DFT-r2SCAN run on zinc blende aluminum monophosphide in F-43m, cubic, Si incorporated on the Al sublattice (Si_Al) (remark: this charge state isn't settled) finished: distance from the Si atom to its nearest neighbour, P (charge 0) = 2.31 Å, displacement of the Si atom from the lattice site (charge 0) = 0.07 Å